First-principles data

[r²SCAN] orthorhombic CrB (space group Pnma, no. 62): mass per unit volume = 6.18 g/cc, energy above the convex hull of competing phases = 32 meV per atom, cohesive energy (E_coh) = 5.23 eV atom⁻¹, DOS(EF) = 0.87 per eV per atom; vs observed: CrB (orthorhombic (ξ), Cmcm): density 6.05 g/cm³ (pycnometry)
[r²SCAN] orthorhombic TiGaSn (space group Cmmm, no. 65), without spin polarization: mass per unit volume = 6.46 g/cc, cohesive energy (E_coh) = 3.68 eV atom⁻¹, DOS(EF) = 0.692 per eV per atom